Calculations on the band of the symmetric Hf-O stretch of O bonded to C and Hf (mixed with the O-C stretch of CH3 bonded to O; one mode per cell) at the reacting site after the step O-Hf(OMe)3* + H2S → O-Hf(OMe)2(SH)* + MeOH (earlier: Hf(OMe)4 monomer binds at O-H and loses OMe as MeOH) on α-cristobalite SiO₂(101) with a single-silanol density of 4.9 nm⁻² (1.6 nm² per periodic cell) with r2SCAN+rVV10 (remark: the product may have lower forms) yield a mean length of the stretching bonds of 1.918 Å and a Cartesian force constant between the bond's two atoms (along the bond) of 23.5 eV/Å².

Calculations on the band of the C-C stretch of CH bonded to two C (mixed with the bend of CH bonded to two C; the highest in wavenumber of 3 such; 2 modes per cell) at the reacting site after the step N-H* + SiPh(OMe)3 → N-SiPh(OMe)2* + MeOH on β-Si3N4(0001) with 6.0 NH2 and 6.0 NH per nm² (1.5 nm² cell) with rev-vdW-DF2 (remark: the product may have lower forms) yield a mean length of the stretching bonds of 1.400 Å.

Calculations on the band of the Hf-Cl stretch of Cl bonded to Hf (mixed with the antisymmetric Hf-O stretch of OH bonded to two Hf; Hf-O stretch of OH bonded to two Hf; 2 modes per cell) at the reacting site before the step O-H* + O-HfCl3* → (O)2HfCl2* + HCl (earlier: HfCl4 binds at O-H and loses Cl as HCl) on a-HfO₂ surface at a coverage of 6.7 OH/nm² (1.2 nm² per periodic cell) with r2SCAN+rVV10 (remark: one small patch, and a learned potential made the glass) yield a mean length of the stretching bonds of 2.351 Å and a Cartesian force constant between the bond's two atoms (along the bond) of 13.4 eV/Å².

Calculations on the band of the symmetric Mo-C stretch of CH bonded to two C and two Mo (mixed with the Mo-C stretch of CH bonded to two C and Mo; skeletal bend at CH bonded to two C and two Mo; one mode per cell) at the reacting site after the step RuCp2 → Ru(C5H5)* + C5H5* on bare Mo(110) surface (1.1 nm² per periodic cell) with rev-vdW-DF2 (remark: the product may have lower forms) yield a mean length of the stretching bonds of 2.355 Å.